{"compound": "beta-Ga2O3", "space_group": "C2/m", "system": "V_{O}–Li_{Ga} complex, Ga site: 6-fold O coordination, mean distance 2.00 Å, O site: 3-fold Ga coordination, mean distance 1.87 Å, net moment 1 μB (q = -1) and 0 μB (q = -2), metastable geometry for q = -1", "method": "DD-r²SCAN", "remark": "one charge is never the lowest (negative U); such barriers missed their lab check, and real ones can be far lower", "classical barrier to electron trapping by the defect in charge state -1, from configuration-coordinate curves [eV]": 0.07, "electron capture barrier from Marcus theory (initial charge state -1) [eV]": 0.09}
{"compound": "wurtzite GaN", "space_group": "P6_3mc", "system": "V_{Ga}–O_{N} complex, spin-polarized, total moment 1 μB at charge state -1 and 0 μB at charge state -2", "method": "DD-r²SCAN", "remark": "such barriers missed their lab check, and real ones can be far lower", "classical barrier to electron trapping by the defect in charge state -1, from configuration-coordinate curves [eV]": 0.26, "electron capture barrier from Marcus theory (initial charge state -1) [eV]": 0.32, "hole capture barrier from Marcus theory (initial charge state -2) [eV]": 0.85}
{"compound": "monoclinic ZrO2", "system": "point defect As_{O}, O site with 3 Zr ligands, mean bond length 2.09 Å, net spin moment 0 μB when the charge is +7 and 1 μB when it is +6", "method": "HISS", "remark": "it has rearranged away from the named sites; one charge is never the lowest (negative U); an unsure charge correction; the carrier changes its orbital on the way; one vibration describes it poorly; the host also self-traps holes; such barriers missed their lab check, and real ones can be far lower", "classical barrier for hole capture at charge state +6 (configuration-coordinate diagram) [eV]": 0.07, "hole capture barrier from Marcus theory (initial charge state +6) [eV]": 0.06}
{"compound": "anatase (TiO2)", "system": "point defect Mg_{Ti}, spin-polarized, total moment 1 μB at charge state -1 and 0 μB at charge state -2", "method": "DFT (r2SCAN)", "remark": "one charge is never the lowest (negative U); the host also self-traps holes; from an extrapolated curve; such barriers missed their lab check, and real ones can be far lower", "classical barrier for hole capture at charge state -2 (configuration-coordinate diagram) [eV]": 0.13, "hole capture barrier from Marcus theory (initial charge state -2) [eV]": 0.16}
{"compound": "4H-SiC", "system": "Mg_{Si}–Be_{Si} complex, kk configuration on Si sites, total magnetic moment 0 μ_B for q = -2 and 1 μ_B for q = -3, metastable configuration for q = -3", "method": "DD-r²SCAN", "remark": "the spin is unsure; the pair isn't bound at some charges; such barriers missed their lab check, and real ones can be far lower", "classical barrier to electron trapping by the defect in charge state -2, from configuration-coordinate curves [eV]": 1.76, "electron capture barrier from Marcus theory (initial charge state -2) [eV]": 1.15, "hole capture barrier from Marcus theory (initial charge state -3) [eV]": 0.85}
{"compound": "wurtzite AlN", "system": "vanadium at the Al position, spin-polarized, total moment 0 μB at charge state +2 and 1 μB at charge state +1", "method": "hybrid DFT (HSE06)", "remark": "such barriers missed their lab check, and real ones can be far lower", "classical barrier for hole capture at charge state +1 (configuration-coordinate diagram) [eV]": 0.11, "hole capture barrier from Marcus theory (initial charge state +1) [eV]": 0.09}